Compound & Symmetry & Case & Method & Remark & Density of electronic states g(E) within roughly 0.2 eV on either side of the Fermi level [states/eV per atom] \\
\hline
Ag₂Au₃ & I4/mmm, no. 139 & (110) face, 6.1 Å thick & r²SCAN+SOC & doubtful & 0.286 \\
AlZn₂CaSi & I-4m2, no. 119 & (100) face, 10.0 Å thick & HSE06 & - & 0.272 \\